Relaxed structures from a DFT study of SiH(CH3)3 adsorbed on Mo(110) precovered with 5.3 Br per nm²

They can include metastable forms and reference structures, such as a clean host or a free molecule. Learned potentials proposed many of the starting structures, and made any amorphous part.

A slab (Br6C3H10Mo64Si), relaxed in rev-vdW-DF2 with the first 32 atoms held:
84
Lattice="10.9074 0 0 -3.6358 10.2836 0 0 0 27.5" pbc="T T F"
Mo 0 0 6
Mo 2.727 0 6
Mo 5.454 0 6
Mo 8.181 0 6
Mo -0.909 2.571 6
Mo 1.818 2.571 6
Mo 4.545 2.571 6
Mo 7.272 2.571 6
Mo -1.818 5.142 6
Mo 0.909 5.142 6
Mo 3.636 5.142 6
Mo 6.363 5.142 6
Mo -2.727 7.713 6
Mo 0 7.713 6
Mo 2.727 7.713 6
Mo 5.454 7.713 6
Mo 0.909 1.285 8.226
Mo 3.636 1.285 8.226
Mo 6.363 1.285 8.226
Mo 9.089 1.285 8.226
Mo 0 3.856 8.226
Mo 2.727 3.856 8.226
Mo 5.454 3.856 8.226
Mo 8.181 3.856 8.226
Mo -0.909 6.427 8.226
Mo 1.818 6.427 8.226
Mo 4.545 6.427 8.226
Mo 7.272 6.427 8.226
Mo -1.818 8.998 8.226
Mo 0.909 8.998 8.226
Mo 3.636 8.998 8.226
Mo 6.363 8.998 8.226
Mo 2.708 0.013 10.435
Mo 6.342 5.154 10.45
Mo 2.728 7.723 10.45
Mo 4.555 10.274 10.416
Mo 5.455 -0.001 10.476
Mo -0.905 2.566 10.48
Mo 1.803 2.565 10.481
Mo 4.54 2.564 10.453
Mo 7.265 2.577 10.477
Mo -1.818 5.141 10.472
Mo 0.926 5.135 10.45
Mo 3.633 5.142 10.48
Mo -2.718 7.711 10.462
Mo 0.013 7.707 10.476
Mo 5.469 7.72 10.472
Mo 7.269 10.282 10.474
Mo 6.449 1.238 12.56
Mo 9.114 1.29 12.641
Mo 2.746 3.825 12.568
Mo 8.117 3.916 12.574
Mo -0.856 6.377 12.58
Mo 4.528 6.464 12.564
Mo -1.856 8.972 12.644
Mo 0.83 9.044 12.56
Mo 6.297 9.064 12.585
Mo 0.998 1.204 12.687
Mo 3.638 1.323 12.654
Mo 5.454 3.847 12.731
Mo -0.017 3.863 12.709
Mo 1.811 6.442 12.726
Mo 7.286 6.437 12.724
Mo 3.654 8.969 12.652
H 1.069 1.375 14.702
Br 5.189 1.982 14.758
Br 9.187 2.97 14.752
Br 1.651 4.659 14.778
Br 5.612 5.668 14.789
Br -1.957 7.258 14.772
Br 2.124 8.329 14.755
H 6.812 9.081 15.531
H -0.616 9.66 15.703
H 9.457 0.168 16.082
Si 0.971 0.772 16.137
C 6.763 9.91 16.254
C -1.033 10.23 16.543
H 3.344 0.704 16.838
H -0.161 2.789 17.159
C 0.763 2.217 17.317
H 1.615 2.909 17.253
H 6.727 9.47 17.265
H -1.172 9.54 17.392
H 0.739 1.81 18.342

A slab (Br6C3H10Mo64Si), relaxed in rev-vdW-DF2 with the first 32 atoms held:
84
Lattice="10.9074 0 0 -3.6358 10.2836 0 0 0 27.5" pbc="T T F"
Mo 0 0 6
Mo 2.727 0 6
Mo 5.454 0 6
Mo 8.181 0 6
Mo -0.909 2.571 6
Mo 1.818 2.571 6
Mo 4.545 2.571 6
Mo 7.272 2.571 6
Mo -1.818 5.142 6
Mo 0.909 5.142 6
Mo 3.636 5.142 6
Mo 6.363 5.142 6
Mo -2.727 7.713 6
Mo 0 7.713 6
Mo 2.727 7.713 6
Mo 5.454 7.713 6
Mo 0.909 1.285 8.226
Mo 3.636 1.285 8.226
Mo 6.363 1.285 8.226
Mo 9.089 1.285 8.226
Mo 0 3.856 8.226
Mo 2.727 3.856 8.226
Mo 5.454 3.856 8.226
Mo 8.181 3.856 8.226
Mo -0.909 6.427 8.226
Mo 1.818 6.427 8.226
Mo 4.545 6.427 8.226
Mo 7.272 6.427 8.226
Mo -1.818 8.998 8.226
Mo 0.909 8.998 8.226
Mo 3.636 8.998 8.226
Mo 6.363 8.998 8.226
Mo 2.732 0.01 10.43
Mo 4.555 2.562 10.45
Mo 9.986 2.582 10.432
Mo -2.714 7.718 10.45
Mo 2.709 7.722 10.442
Mo 0.005 0.011 10.469
Mo 8.185 0.003 10.458
Mo 1.823 2.567 10.487
Mo 7.271 2.577 10.466
Mo 0.906 5.133 10.459
Mo 3.633 5.13 10.487
Mo 6.36 5.134 10.501
Mo 9.084 5.151 10.455
Mo 0.005 7.707 10.471
Mo 5.456 7.715 10.47
Mo 1.813 10.264 10.456
Mo 9.111 1.244 12.645
Mo 0.915 1.266 12.569
Mo 6.346 1.326 12.552
Mo 2.826 3.79 12.621
Mo 8.265 3.776 12.616
Mo -0.048 3.891 12.636
Mo -0.912 6.402 12.588
Mo 4.49 6.496 12.551
Mo -1.85 8.989 12.633
Mo 0.85 9.031 12.56
Mo 6.404 8.97 12.583
Mo 3.624 1.288 12.696
Mo 1.795 6.415 12.692
Mo 7.268 6.439 12.72
Mo 3.65 9.023 12.709
Mo 5.443 3.886 12.765
H 3.915 1.052 14.642
Br 6.968 2.708 14.745
Br 1.462 4.593 14.737
Br 2.031 8.207 14.732
Br 5.559 5.818 14.796
Br -1.952 7.376 14.801
Br 5.33 9.846 14.8
H 0.908 1.825 15.248
H 1.051 0.089 15.651
C 1.363 1.102 15.946
Si 3.231 1.21 16.037
H 3.789 3.663 16.122
H -0.131 9.085 16.682
C 3.873 2.799 16.792
H 0.939 1.309 16.945
H 4.932 2.686 17.072
H 1.317 10.034 17.117
C 0.22 10.055 17.063
H 3.301 3.019 17.709
H -0.168 10.178 18.088

A slab (Br6C3H10Mo64Si), relaxed in rev-vdW-DF2 with the first 32 atoms held:
84
Lattice="10.9074 0 0 -3.6358 10.2836 0 0 0 27.5" pbc="T T F"
Mo 0 0 6
Mo 2.727 0 6
Mo 5.454 0 6
Mo 8.181 0 6
Mo -0.909 2.571 6
Mo 1.818 2.571 6
Mo 4.545 2.571 6
Mo 7.272 2.571 6
Mo -1.818 5.142 6
Mo 0.909 5.142 6
Mo 3.636 5.142 6
Mo 6.363 5.142 6
Mo -2.727 7.713 6
Mo 0 7.713 6
Mo 2.727 7.713 6
Mo 5.454 7.713 6
Mo 0.909 1.285 8.226
Mo 3.636 1.285 8.226
Mo 6.363 1.285 8.226
Mo 9.089 1.285 8.226
Mo 0 3.856 8.226
Mo 2.727 3.856 8.226
Mo 5.454 3.856 8.226
Mo 8.181 3.856 8.226
Mo -0.909 6.427 8.226
Mo 1.818 6.427 8.226
Mo 4.545 6.427 8.226
Mo 7.272 6.427 8.226
Mo -1.818 8.998 8.226
Mo 0.909 8.998 8.226
Mo 3.636 8.998 8.226
Mo 6.363 8.998 8.226
Mo 7.277 2.546 10.448
Mo 5.44 7.704 10.442
Mo -0.898 10.276 10.41
Mo 5.455 0.003 10.454
Mo -0.904 2.578 10.451
Mo 1.823 2.575 10.471
Mo 4.549 2.568 10.455
Mo 3.637 5.141 10.47
Mo 9.088 5.137 10.453
Mo 0.908 5.172 10.455
Mo 6.364 5.151 10.462
Mo -2.724 7.711 10.49
Mo -0.005 7.725 10.468
Mo 2.726 7.706 10.478
Mo 4.55 10.271 10.476
Mo 7.268 10.282 10.487
Mo 0.983 1.243 12.571
Mo 3.684 1.254 12.626
Mo 6.357 1.304 12.592
Mo 0.023 3.827 12.614
Mo 5.453 3.807 12.607
Mo 2.669 3.909 12.618
Mo 8.145 3.872 12.591
Mo 1.873 6.378 12.63
Mo 7.208 6.448 12.605
Mo 3.73 8.985 12.61
Mo 0.811 9.053 12.602
Mo 9.102 1.339 12.704
Mo -0.906 6.371 12.672
Mo 4.525 6.442 12.7
Mo -1.843 9.008 12.666
Mo 6.373 8.98 12.665
Br 7.486 0.387 14.749
Br -0.164 2.252 14.741
Br 3.972 2.888 14.718
Br 8.464 5.413 14.72
H 4.379 6.365 14.743
Br 0.694 7.456 14.729
Br 7.71 8.953 14.966
H 2.087 5.005 15.834
Si 4.231 6.26 16.292
H 5.961 4.444 16.459
C 2.657 5.316 16.72
H 3.24 8.521 16.662
H 5.025 8.596 16.679
H 6.635 6.037 16.891
C 5.747 5.394 16.967
C 4.153 7.997 16.977
H 2.898 4.411 17.298
H 2.001 5.952 17.334
H 5.573 5.179 18.035
H 4.142 7.931 18.078

A slab (Br6C3H10Mo64Si), relaxed in rev-vdW-DF2 with the first 32 atoms held:
84
Lattice="10.9074 0 0 -3.6358 10.2836 0 0 0 27.5" pbc="T T F"
Mo 0 0 6
Mo 2.727 0 6
Mo 5.454 0 6
Mo 8.181 0 6
Mo -0.909 2.571 6
Mo 1.818 2.571 6
Mo 4.545 2.571 6
Mo 7.272 2.571 6
Mo -1.818 5.142 6
Mo 0.909 5.142 6
Mo 3.636 5.142 6
Mo 6.363 5.142 6
Mo -2.727 7.713 6
Mo 0 7.713 6
Mo 2.727 7.713 6
Mo 5.454 7.713 6
Mo 0.909 1.285 8.226
Mo 3.636 1.285 8.226
Mo 6.363 1.285 8.226
Mo 9.089 1.285 8.226
Mo 0 3.856 8.226
Mo 2.727 3.856 8.226
Mo 5.454 3.856 8.226
Mo 8.181 3.856 8.226
Mo -0.909 6.427 8.226
Mo 1.818 6.427 8.226
Mo 4.545 6.427 8.226
Mo 7.272 6.427 8.226
Mo -1.818 8.998 8.226
Mo 0.909 8.998 8.226
Mo 3.636 8.998 8.226
Mo 6.363 8.998 8.226
Mo 7.278 2.573 10.45
Mo 3.627 5.125 10.446
Mo 9.087 5.124 10.446
Mo -2.717 7.73 10.445
Mo 2.729 7.731 10.446
Mo 0.009 0.01 10.46
Mo 5.461 0.002 10.476
Mo 1.805 2.577 10.488
Mo 4.537 2.561 10.461
Mo 9.992 2.569 10.476
Mo 0.901 5.146 10.472
Mo 6.358 5.142 10.462
Mo 0.008 7.707 10.47
Mo 5.459 7.714 10.462
Mo -0.894 10.278 10.488
Mo 4.54 10.283 10.451
Mo 6.437 1.252 12.618
Mo 9.021 1.324 12.623
Mo 8.222 3.841 12.636
Mo 5.418 3.934 12.617
Mo -0.92 6.436 12.611
Mo 1.829 6.424 12.609
Mo 7.29 6.381 12.593
Mo 4.528 6.472 12.594
Mo 6.399 8.921 12.614
Mo 3.6 9.012 12.636
Mo 0.996 1.213 12.66
Mo 3.551 1.358 12.659
Mo 2.839 3.814 12.658
Mo -0.07 3.936 12.696
Mo 0.977 8.918 12.698
Mo -1.929 9.042 12.658
Br 4.98 0.593 14.73
Br 6.931 4.726 14.747
Br 1.642 4.867 14.747
Br -0.415 1.93 14.757
Br -0.756 7.997 14.758
Br 4.891 8.127 14.75
H 3.938 3.355 16.207
H 2.158 0.796 16.461
H 5.176 2.699 17.301
C 4.224 3.253 17.266
H 0.861 3.524 17.353
H 3.37 0.029 17.515
C 2.492 0.692 17.506
H 4.41 4.263 17.663
H 1.688 0.19 18.067
Si 2.887 2.372 18.257
C 1.324 3.414 18.346
H 1.534 4.423 18.733
H 0.58 2.949 19.01
H 3.396 2.166 19.653

A slab (Br6Mo64), relaxed in rev-vdW-DF2 with the first 32 atoms held:
70
Lattice="10.9074 0 0 -3.6358 10.2836 0 0 0 27.5" pbc="T T F"
Mo 0 0 6
Mo 2.727 0 6
Mo 5.454 0 6
Mo 8.181 0 6
Mo -0.909 2.571 6
Mo 1.818 2.571 6
Mo 4.545 2.571 6
Mo 7.272 2.571 6
Mo -1.818 5.142 6
Mo 0.909 5.142 6
Mo 3.636 5.142 6
Mo 6.363 5.142 6
Mo -2.727 7.713 6
Mo 0 7.713 6
Mo 2.727 7.713 6
Mo 5.454 7.713 6
Mo 0.909 1.285 8.226
Mo 3.636 1.285 8.226
Mo 6.363 1.285 8.226
Mo 9.089 1.285 8.226
Mo 0 3.856 8.226
Mo 2.727 3.856 8.226
Mo 5.454 3.856 8.226
Mo 8.181 3.856 8.226
Mo -0.909 6.427 8.226
Mo 1.818 6.427 8.226
Mo 4.545 6.427 8.226
Mo 7.272 6.427 8.226
Mo -1.818 8.998 8.226
Mo 0.909 8.998 8.226
Mo 3.636 8.998 8.226
Mo 6.363 8.998 8.226
Mo 2.713 0.011 10.415
Mo 4.558 10.273 10.414
Mo 0 0 10.465
Mo 5.454 0 10.483
Mo 1.804 2.57 10.47
Mo 4.546 2.561 10.452
Mo 7.265 2.576 10.485
Mo 9.986 2.573 10.464
Mo -1.818 5.142 10.484
Mo 0.923 5.134 10.454
Mo 3.636 5.142 10.479
Mo 6.348 5.15 10.455
Mo -2.714 7.711 10.464
Mo 0.007 7.708 10.484
Mo 2.726 7.722 10.452
Mo 5.468 7.714 10.47
Mo 0.978 1.216 12.576
Mo 6.456 1.236 12.561
Mo 2.749 3.821 12.566
Mo 8.136 3.906 12.591
Mo -0.864 6.379 12.591
Mo 4.524 6.463 12.565
Mo 0.816 9.048 12.561
Mo 6.294 9.069 12.576
Mo 3.613 1.318 12.66
Mo 9.126 1.286 12.66
Mo 5.452 3.846 12.731
Mo -0.018 3.853 12.73
Mo 1.818 6.436 12.73
Mo 7.29 6.432 12.731
Mo -1.854 8.996 12.66
Mo 3.659 8.966 12.661
Br 5.163 1.96 14.746
Br 2.108 8.324 14.745
Br 9.243 2.926 14.769
Br 1.639 4.633 14.777
Br 5.633 5.652 14.777
Br -1.97 7.358 14.771
